With r²SCAN, we obtain for CaO<sub>6</sub>PbTi<sub>2</sub> (P4/mmm) a volume of 12 Å³ per atom.